Task: estimate the DFT (PBE) result for Cu substituting for Zn in a sheet of MgMnZn2Cl8 (1 in 6).
Answer: work function 6.36 eV

Q: What does DFT (r2SCAN) give for the (001) monoclinic RuRh surface (C2/m) (16.5-Å-thick slab)?
A: The work function is 5.00 eV.

Q: What does DFT (PBE) give for the (10-10) hexagonal TiCoSi surface (P-62m) (10.4-Å-thick slab)?
A: The work function is 3.93 eV.

Q: What does DFT (r2SCAN) give for the (11-20) TiP-type ZrAs surface (7.6-Å-thick slab)?
A: The work function is 4.02 eV.

Q: What does DFT (PBEsol) give for the (11-20) rhombohedral Sc2Y surface (R-3m) (6.7-Å-thick slab)?
A: The work function is 3.05 eV.

Q: What does DFT (PBE) give for the (110) surface of FeNiZnSn (P4mm) (4.3 Å film)?
A: The work function is 4.37 eV.

Task: estimate the revPBE result for the (110) surface of TaTiC2 (P4/mmm) (6.6 Å film).
Answer: work function 3.32 eV

Q: What does DFT (PBEsol) give for the (101) surface of Fe2B (I4/mcm) (8.0 Å film)?
A: The work function is 4.40 eV.
As measured, Fe2B (I4/mcm) has a work function of 3.3 eV.

Task: estimate the BLYP result for the (010) orthorhombic Si2C surface (C222_1) (3.7-Å-thick slab) (remark: doubtful).
Answer: work function 4.24 eV

Q: What does vdW-DF-cx give for the (110) tetragonal TiCo2Al surface (P4/mmm) (8.3-Å-thick slab)?
A: The work function is 4.31 eV.

Task: estimate the DFT (PBEsol) result for the (100) surface of FeB-type TiSi (Pnma) (9.7 Å film).
Answer: work function 3.01 eV

Q: What does DFT (PBE) give for the (110) bcc In surface (13.4-Å-thick slab)?
A: The work function is 3.83 eV.
As measured, In (I4/mmm) has a work function of 4.09 eV (polycrystal, photoelectric effect).

Q: What does DFT (PBEsol) give for the (11-20) surface of FeCoPt (P3m1) (4.0 Å film)?
A: The work function is 4.89 eV.

Q: What does DFT (PBEsol) give for the (010) monoclinic HfCoNiSi2 surface (C2/m) (3.7-Å-thick slab)?
A: The work function is 4.71 eV.

Q: What does rev-vdW-DF2 give for a sheet of HfZrSe2Te2 (P2/m) (2 layers) (remark: doubtful)?
A: The work function is 4.84 eV.

Task: estimate the DFT (r2SCAN) result for the (100) orthorhombic WMoSi4 surface (Cmmm) (9.1-Å-thick slab).
Answer: work function 4.24 eV

Q: What does PBEsol+D3(BJ) give for a (11-20) film of LaGa2 (about 8 Å thick, with Si for the outermost Ga)?
A: The work function is 3.90 eV.

Q: What does DFT (r2SCAN) give for the (010) surface of TiSi2 (Immm) (8.5 Å film)?
A: The work function is 4.38 eV.
Experiment gives TiSi2 (Fddd) a work function of 4 eV.

Task: estimate the AM05 result for the (11-20) rhombohedral Cd2NF surface (R-3m) (3.5-Å-thick slab).
Answer: work function 4.25 eV

Q: What does DFT (PBE) give for the (110) surface of La2CuSi (P4/mmm) (5.1 Å film)?
A: The work function is 2.86 eV.

Q: What does PBE+D3(BJ) give for a freestanding sheet of trigonal NaTiWO4 (P3m1) (1 ML) (remark: doubtful)?
A: The work function is 6.59 eV.

Q: What does DFT (PBE) give for a (111) film of Al3Ag (about 9 Å thick, with In for the outermost Ag)?
A: The work function is 3.98 eV.

Task: estimate the DFT (PBE) result for the (001) surface of rock-salt YBi (Fm-3m) (15.8 Å film).
Answer: work function 3.96 eV

Q: What does DFT (PBEsol) give for the (110) orthorhombic PdSn4 surface (Ccce) (5.6-Å-thick slab)?
A: The work function is 4.42 eV.